According to r2SCAN, PtMgSi (space group Pnma) has a ρ of 8.58 g cm⁻³, a formation energy with respect to competing phases of 2 meV atom⁻¹, an energy of cohesion of 4.79 eV atom⁻¹ and a total density of states (TDOS) at EF of 0.27 per eV per atom.
According to r2SCAN, CdLa3 (space group Pm-3m) has a ρ of 6.75 g cm⁻³, an energy of cohesion of 3.37 eV atom⁻¹ and a total density of states (TDOS) at EF of 1.17 per eV per atom.
According to r2SCAN+rVV10, silver(II) nitrate (space group C2/c) has a ρ of 3.16 g cm⁻³, a formation energy with respect to competing phases of 52 meV atom⁻¹ and an energy of cohesion of 3.56 eV atom⁻¹.
According to r2SCAN, InBa3N (space group Pm-3m) has a ρ of 5.12 g cm⁻³, a formation energy with respect to competing phases of 86 meV atom⁻¹, an energy of cohesion of 3.18 eV atom⁻¹ and a total density of states (TDOS) at EF of 0.67 per eV per atom.
According to r2SCAN, Be4MoNb (space group P-3m1) has a ρ of 5.68 g cm⁻³, a formation energy with respect to competing phases of 9 meV atom⁻¹, an energy of cohesion of 4.82 eV atom⁻¹ and a total density of states (TDOS) at EF of 0.35 per eV per atom.
At the r2SCAN+rVV10 level, YNiBN (space group P4/nmm) shows a ρ of 6.35 g cm⁻³, a formation energy with respect to competing phases of -18 meV atom⁻¹, an energy of cohesion of 6.34 eV atom⁻¹ and a total density of states (TDOS) at EF of 0.33 per eV per atom.
At the r2SCAN level, HgTb4S2 (space group Cmcm) shows a ρ of 8.58 g cm⁻³, a formation energy with respect to competing phases of 3 meV atom⁻¹ and a total density of states (TDOS) at EF of 0.65 per eV per atom.
According to r2SCAN, Ga5Rh2 (space group C2/c) has a ρ of 8.28 g cm⁻³, a formation energy with respect to competing phases of 11 meV atom⁻¹, an energy of cohesion of 4.06 eV atom⁻¹ and a total density of states (TDOS) at EF of 0.21 per eV per atom.